Simulation summary

Compound, Symmetry, System, Theory, Remark, Result
Pd8InGa2, Immm, "Ni substituting for Pd (next to 2 Ga, 2 In and 7 Pd), 1 in 24", DFT-r2SCAN, -, density of states within about 0.4 eV of the Fermi level 0.433 states/eV per atom
Ni3N, P6322, "S substituting for N, 16.7% S", DFT-PBEsol, -, density of states within about 0.4 eV of the Fermi level 0.655 states/eV per atom
YRhAuAg, Pmmm, "Li substituting for Ag, 1 in 8", HISS, doubtful, density of states within about 0.4 eV of the Fermi level 0.180 states/eV per atom
manganese mercury telluride (MnHgTe2), #166, "In(Hg) center, 1 out of 7", DFT (LDA), -, density of states within about 0.4 eV of the Fermi level 0.436 states/eV per atom; spin polarisation near the Fermi level 20.99 %; net spin moment of the cell 23.51 μB; largest spin moment on one atom 3.742 μB